Computed values

SevenNet-0+D3(BJ) (machine-learned potential) predicts that a (010)-oriented surface of InAl2B2As5 (Cm, monoclinic) (5.6 Å thick film) has an E_surf of 0.7 J m⁻².
LDA (VWN) gives a (10-10)-oriented surface of Pd3Cu (P6_3/mmc, hexagonal) (9.3 Å thick film) (remark: doubtful: it includes the strain energy of another functional's geometry) an E_surf of 1.9 J m⁻².
HISS gives a (001)-oriented surface of KAs (P2_12_12_1, orthorhombic) (11.5 Å thick film) (remark: doubtful: it includes the strain energy of another functional's geometry) an E_surf of 0.2 J m⁻².
HSEsol predicts that a (010)-oriented surface of scandium sesquitelluride (C2/m, monoclinic) (12.2 Å thick film) (remark: doubtful: it includes the strain energy of another functional's geometry) has an E_surf of 0.4 J m⁻².
DFT (r2SCAN) predicts that the (010) surface of RbO2 (C2/c) (9.0 Å film) has an E_surf of 0.3 J m⁻².
DFT (PBEsol) gives a (10-10)-oriented surface of Sc3CoIn3Ge2 (P-62m, hexagonal) (6.1 Å thick film) an E_surf of 1.2 J m⁻².
DFT (r2SCAN) predicts that a (10-10)-oriented surface of InSbTe2 (R-3m, rhombohedral) (7.7 Å thick film) has an E_surf of 0.3 J m⁻².
DFT (r2SCAN) gives the (100) surface of K2HgGeSe4 (I-42m) (15.9 Å film) an E_surf of 0.2 J m⁻².
DFT (PBEsol) predicts that a (100)-oriented surface of Hf3Al2 (P4_2/mnm, tetragonal) (15.0 Å thick film) has an E_surf of 2.2 J m⁻².
DFT (PBEsol) gives the (11-20) surface of GaAl5 (P-6m2) (8.5 Å film) an E_surf of 1.0 J m⁻².
PBEsol+D3(BJ) predicts that a (010)-oriented surface of SrSnS2 (P2_1/m, monoclinic) (10.4 Å thick film) (remark: doubtful: it includes the strain energy of another functional's geometry) has an E_surf of 1.0 J m⁻².
DFT (PBEsol) predicts that a (010)-oriented surface of YHOSe (P2_1/m, monoclinic) (5.9 Å thick film) has an E_surf of 0.7 J m⁻².
r2SCAN+rVV10 predicts that a (100)-oriented surface of Cd2HgTe3 (Pmn2_1, orthorhombic) (9.2 Å thick film) has an E_surf of 0.3 J m⁻².
HISS+SOC gives a (11-20)-oriented surface of Mg2Pb3S3Se2 (R3m, rhombohedral) (8.1 Å thick film) (remark: doubtful: it includes the strain energy of another functional's geometry) an E_surf of 0.2 J m⁻².
DFT (r2SCAN) predicts that the (001) surface of RuZnO4 (P2/c) (7.5 Å film) has an E_surf of 1.1 J m⁻².
PET-OMat-S (machine-learned potential) predicts that the (110) surface of Mn2ZnGa (Fm-3m) (8.3 Å film) has an E_surf of 1.3 J m⁻².